{"formula": "Si₀.₅Ge₀.₅(100)-(2×1) surface, each dimer atom capped by one Cl", "case": "etch step (*Ge)2GeCl2 → the surface without it + GeCl2(g) (GeCl2 leaving; once the site has reacted with 1 Cl2), at a site where one Ge atom starts bonded to Cl at 2.14, Cl at 2.25, Ge at 2.43, Ge at 2.53 Å, 1.22 nm² cell", "xc": "RPBE//r2SCAN+rVV10", "remark": "r2SCAN+rVV10 missed its lab check on desorption; includes the strain of a crowded layer; one random arrangement of the alloy", "reaction energy including product desorption [eV]": -1.30, "desorption energy (E_des) of the gas-phase product [eV]": -0.18}
{"formula": "InGaZnO₄", "sg": "P2/m", "case": "antisite Ga on the Zn sublattice paired with an In vacancy (Ga_Zn–V_In), Ga and Zn ordered in rows, charge -1, spin 1/2, on the In site with 6 O at a mean 2.19 Å, about Cs symmetry, nucleus: In with 6 O at 2.11 to 2.29 Å, 3.97 Å from the atom with the most spin, mean of 2 alike", "xc": "PBEsol on HSE06 geometries", "indium-115 quadrupole coupling constant eQV_zz/h [MHz]": -133, "spin-up minus spin-down electron count in the atom's Voronoi cell [electrons]": 0.000}
{"formula": "isolated neutral B–B atom pair", "case": "minimum-energy electronic state among those found", "xc": "scalar-relativistic r2SCAN", "HOMO energy at 0.25 Å [eV]": -11.99, "HOMO energy at 0.3 Å [eV]": -11.88, "HOMO energy at 0.35 Å [eV]": -11.72, "HOMO energy at 0.4 Å [eV]": -11.50, "HOMO energy at 0.45 Å [eV]": -11.12, "HOMO energy at 0.5 Å [eV]": -10.81}
{"formula": "Rh₂Si", "sg": "Pnma", "case": "random distribution of Si on the Rh sublattice, Rh-site fraction 9%, overall site fraction 6.2/100", "xc": "r2SCAN on PBEsol geometries", "remark": "the perfect host distorts too", "density of states at the Fermi level [states/(eV atom)]": 0.50}
{"formula": "aqueous-phase conversion of [Al(C₆H₄O₂)(H₂O)₄]⁺ to [Al(C₆H₄O₂)(OH)(H₂O)₃] with release of H⁺", "case": "ligand, in any protonation state: catecholate", "xc": "PBE0-D3(BJ)/SMD//B3LYP-D4 with no outer waters and a literature proton hydration energy", "remark": "the same calculation in ωB97M-V/SMD missed its lab check; the method's mean absolute error on like measurements is 4.1 log units", "pK_a at 25 °C": 3.9}
{"formula": "Al(CH3)3 adsorbed on Al-terminated θ-CuAl2(001) precovered with 2.2 dmap per nm²", "case": "1.83 nm² cell, dmap: 1-dimethylamino-2-propoxide", "xc": "optB88-vdW//rev-vdW-DF2", "remark": "the same calculation in rev-vdW-DF2 missed its lab check on clean surfaces; the surface itself rearranges", "adsorption energy (negative values indicate binding) [eV]": -1.28}
{"formula": "Pd", "sg": "Fm3̄m", "case": "one chlorine atom captured by a single vacancy, Cl coordinated by 12 Pd", "xc": "DFT-r2SCAN", "remark": "run without spin, though r2SCAN would give the crystal moments", "Bader charge on Cl [e]": -0.37, "Cl Bader volume [Å^3]": 15.4}
{"formula": "hydroxylated monoclinic HfO2(-111), with 2.3 terminal OH and 2.3 bridging OH per nm²", "case": "C atom (in C13H17HfO; bonded to 3 H and C; one of 2 alike) of the adsorbed product of the step O-H* + Hf(MeCp)2Me(OMe) → O-Hf(MeCp)2(OMe)* + CH4, coverage 0.76 per nm²", "xc": "r2SCAN ΔSCF on r2SCAN+rVV10 geometries", "remark": "its lab check passed, but had no case like this; the product may have lower forms", "C 1s XPS peak position on a binding-energy scale zeroed at the adsorbate-free surface's vacuum level and calibrated with one measured line [eV]": 290.26}
{"formula": "amorphous MoO₃, OH coverage 4.1 nm⁻² (native MoOx model)", "case": "reaction O-H* + HfCl4 → O-HfCl3* + HCl, 1.46 nm² slab cell, gas phase at 10 Pa", "xc": "transition-state theory on optB88-vdW//r2SCAN+rVV10", "remark": "r2SCAN+rVV10 missed its lab check on sticking probabilities; one patch of a glass that a learned potential made", "base-10 logarithm of the per-site net rate in s⁻¹ at 150 °C, assuming no competing reactions": 4.1, "base-10 logarithm of the per-site net rate in s⁻¹ at 250 °C, assuming no competing reactions": 4.1, "base-10 logarithm of the per-site net rate in s⁻¹ at 350 °C, assuming no competing reactions": 3.9, "base-10 logarithm of the per-site net rate in s⁻¹ at 450 °C, assuming no competing reactions": 3.7}
{"formula": "Mo", "sg": "Im-3m", "case": "free-standing 1.27 nm diameter [110] nanowire, 36 atoms per repeat, 300 K, current along the wire", "xc": "PBEsol + non-self-consistent spin-orbit coupling on rescaled r2SCAN geometries", "remark": "not checked against measurements; the k-mesh may miscount a channel", "ballistic conductance Gb [G₀]": 12.4, "ballistic conductance normalised to cross-sectional area [×10¹⁵ S/m²]": 0.771, "area-normalized ballistic conductance relative to bulk": 0.631, "CRTA conductivity divided by the bulk value at identical τ": 0.213}
{"formula": "antipolar Pbca-ZrO₂ with 6.25% of the host cations replaced by scandium and 1.56% of the oxygen sites left vacant to compensate", "case": "on a (111) polar-phase template at +2% epitaxial strain, in its own energetically favored orientation, one Zr₃₀Sc₂O₆₃ quasirandom configuration", "xc": "DFT (LDA)", "remark": "not checked against measurements", "shortest axis of the pseudocubic unit cell [angstrom]": 5.034, "intermediate pseudo-cubic cell parameter [angstrom]": 5.086, "longest pseudocubic lattice constant [angstrom]": 5.235}
{"formula": "atomic H adsorbed on GaN(10-10), with one OH on each top Ga and one H on each top N", "case": "coverage of 1.01 nm⁻²", "xc": "r2SCAN+rVV10", "remark": "a self-trapped state could be lower; the gap nearly closes, so it's sensitive to the cell and method", "length of the shortest adsorbate-to-surface H-O bond [angstrom]": 0.97}
{"formula": "Ir", "sg": "Fm3̄m", "case": "unsupported (110) film with a thickness of 1.36 nm, made, 10-layer slab at 300 K, current in the [001] direction", "xc": "DFT-r2SCAN", "remark": "not checked against measurements", "ballistic conductance per unit width for a Fermi level shift of -0.2 eV [G₀/nm]": 18.8, "ballistic conductance per unit width for a Fermi level shift of -0.1 eV [G₀/nm]": 19.5, "ballistic conductance per unit width for a Fermi level shift of +0.1 eV [G₀/nm]": 20.7, "ballistic conductance per unit width for a Fermi level shift of +0.2 eV [G₀/nm]": 21.6}
{"formula": "graphene-supported Ni_2 cluster", "case": "most stable cluster geometry obtained, surface reaction not included", "xc": "r2SCAN+rVV10", "remark": "this method missed its lab check", "energy released per atom when isolated adatoms aggregate into the cluster (positive if exothermic) [eV]": 0.68, "ΔE for detaching one adatom to infinite separation on the surface [eV]": 1.36, "ΔE per atom relative to bulk metal [eV]": 2.98, "cluster binding energy per atom with respect to atoms in vacuum (> 0 if bound) [eV]": 1.87}
{"formula": "hydroxylated α-Al2O3(0001), with 15.3 bridging OH per nm²", "case": "C atom (in C7H9Ru; bonded to 3 H and C) of the adsorbed product of the step O-H* + Ru(EtCp)2 → O-Ru(EtCp)* + EtCpH, coverage 0.73 per nm²", "xc": "r2SCAN+rVV10", "remark": "the product may have lower forms", "carbon–hydrogen bond length [angstrom]": 1.09, "C-C bond distance [angstrom]": 1.52, "height z (z = 0 at the top heavy atom of the adsorbate-free surface) [angstrom]": 3.1}
{"formula": "H-covered Ge(110)", "case": "reaction H* + H* → H2(g) (recombinative desorption) at two bonded surface atoms (Ge-H and Ge-H), 1.36 nm² cell", "xc": "HSE06-D3(BJ)//r2SCAN+rVV10", "remark": "r2SCAN+rVV10 missed its lab check on barriers", "E_act [eV]": 2.52, "reverse reaction barrier relative to the adsorbed product state [eV]": 1.19}